Computed values

Compound, System, Theory, Remark, ²H quadrupolar coupling constant (C_Q) [MHz], EFG asymmetry parameter η
amorphous Ga-Zn oxide (Ga:Zn = 1:1), "H atom (neighbours Ga at 1.61 Å (which has 3 O), Zn at 1.82 Å (3 O); nearest O at 2.80 and 2.80 Å) at an O vacancy holding two H (charge 0; as two H on metals; the missing O was bonded to 1 Ga and 2 Zn; nearest metals Ga at 1.8 Å, Zn at 2.0 Å, Zn at 2.1 Å, Zn at 2.8 Å and Zn at 3.7 Å)", LAK on r2SCAN geometries, "such values missed their lab check, which had only other elements; a learned potential made the glass", 0.083, 0.20
amorphous In-Ga-Zn-O (In:Ga:Zn = 3:1:1), "H atom (of a hydroxyl; nearest O at 1.031 and 1.44 Å; its O has Zn at 2.01 Å (which has 4 O), Zn at 2.13 Å (4 O), In at 2.28 Å (5 O)) at interstitial H (charge -1; as a hydroxyl; nearest metals Zn at 2.3 Å, In at 2.5 Å, Zn at 2.5 Å, In at 2.7 Å and In at 3.0 Å)", HSE06 on r2SCAN geometries, "such values missed their lab check, which had only other elements; a learned potential made the glass; metals trap two of the electrons, and in HSE06 such forms are almost never as stable as charge +1", 0.133, 0.12
amorphous In-Ga-Zn-O (In:Ga:Zn = 1:3:2), "H atom (of a hydroxyl; nearest O at 0.971 and 2.34 Å; its O has Zn at 2.06 Å (which has 4 O), Ga at 2.07 Å (6 O), In at 2.50 Å (4 O)) at interstitial H (charge -1; as a hydroxyl; nearest metals Ga at 2.4 Å, Zn at 2.5 Å, In at 2.6 Å, Zn at 2.8 Å and Zn at 2.8 Å)", DFT-r2SCAN, "such values missed their lab check, which had only other elements; a learned potential made the glass; metals trap two of the electrons, and in HSE06 such forms are almost never as stable as charge +1", 0.287, 0.03
amorphous In-Ga-Zn-O (In:Ga:Zn = 2:1:1), "H atom (neighbours In at 1.79 Å (which has 4 O), Zn at 1.88 Å (3 O); nearest O at 2.38 and 2.39 Å) at an O vacancy holding one H (charge -1; as H on metal; the missing O was bonded to 1 In, 2 Ga and 1 Zn; nearest metals Ga at 1.6 Å, Ga at 1.6 Å, Zn at 2.1 Å, In at 2.1 Å and In at 3.7 Å)", LAK on r2SCAN geometries, "such values missed their lab check, which had only other elements; a learned potential made the glass; it may ionize in a larger cell; metals trap two of the electrons, and in HSE06 such forms are almost never as stable as charge +1", 0.070, 0.09